Computed values

Al5P2Sb3 [R3m] / PBEsol / transverse speed of sound in a polycrystal: 3.024 km/s / elastic Debye temperature: 340.7 K
barium aluminate [P6₃22], substitutional P impurity at the O site (PO) (5-fold site), 1 out of 24 / EV93 / net spin moment of the cell: 1.007 μB / largest spin moment on one atom: 0.324 μB
Sc₂ZrCoCu₂Al₃ [Amm2], (010) slab, t_film = 17.0 Å / HSE06 (remark: doubtful: it includes the strain energy of another functional's geometry) / surface energy: 1.51 J/m2
Mg₂ScSn₃, (100) film, t_film ≈ 9 Å, surface ∥ parent {110}_tet, Cd replacing the outermost Mg / r²SCAN / work function: 4.12 eV
ordered Mg₀.₅Zn₀.₅Si₀.₅Ge₀.₅P₂ [I4̄] / PET-OMat-S (machine-learned potential) / shear modulus (Hill average): 40.59 GPa / Young's modulus (Hill average): 102.4 GPa / elastic constant C11: 110.2 GPa / elastic constant C12: 51.39 GPa / elastic constant C13: 53.85 GPa / elastic constant C33: 104.4 GPa
ScIn₃S₆ [P2₁/m], (010) slab, t_film = 3.8 Å / PBEsol / computed band gap: 1.64 eV
Cs₂PdI₂Cl₄ [I4/mmm], (100) slab, t_film = 8.0 Å / HISS / electron affinity: 4.24 eV
Mn3Co2IrSi6 [C2/m] / MACE-MPA-0 (machine-learned potential) / bulk modulus: 247 GPa
Al₄B₂N₂As₃P [P1] / HSE06 / volume: 14.8 Å³/atom
ScPd₅In₂ [I4/mmm], neutral Sc on the In site (ScIn), 32-site supercell / r²SCAN / mean outward shift of the defect site's first shell of neighbours: -0.014 Å / largest shift of a host atom: 0.032 Å
BaMgO₂ [Pnma], (010) slab, t_film = 5.2 Å / LDA / ionization potential: 3.56 eV
Ag₂NiGaF₈ [Cmmm], (010) slab, t_film = 3.7 Å / PBEsol / work function: 7.07 eV
PtSi₃P₂ [P1], substitutional Sb impurity at the Si site (SbSi) (site 3 of 6), 1 out of 24 / MACE-MPA-0 (machine-learned potential) / substitution energy: 1.11 eV
cobalt(II) fluorosulfate [P3̄] / LDA+U (remark: doubtful) / hole mass (harmonic mean over directions): 5.797 m_e
Fe₂Ge₃ [P4̄c2], neutral Ge-site vacancy (VGe) (5-fold site), 40-site supercell / r²SCAN (remark: doubtful: the cells may be in different spin or electronic states, so their differences needn't come from the stated change) / mean outward shift of the defect site's first shell of neighbours: -0.082 Å / largest shift of a host atom: 0.613 Å
WPd₄Au [Pmmm], (110) slab, t_film = 9.1 Å / r2SCAN+D3(BJ)-ATM+SOC / work function: 5.02 eV